Ni₂RuS₄ (Imma) was studied in HSE06 hybrid DFT, where its calculated energy gap equals 0.00 eV.

BaAgAu4In2 (R-3m) was studied in r2SCAN meta-GGA, where its mean atomic volume equals 23.3 Å³ per atom.